Calculated properties

Compound  Case  Theory  Remark  ω_harm [1/cm]
α-cristobalite SiO2(101) surface with 4.9 single silanol groups per nm²  band of the Si-O stretch of O bonded to Hf and Si (mixed with the Hf-O stretch of O bonded to Hf and Si; one mode per cell) at the reacting site after the step O-HfCl3* + H2O2 → O-HfCl2(OOH)* + HCl (earlier: HfCl4 binds at O-H and loses Cl as HCl), lateral cell size 1.6 nm²  HSE06-D3(BJ)  such values missed their lab check in r2SCAN+rVV10; the product may have lower forms  1031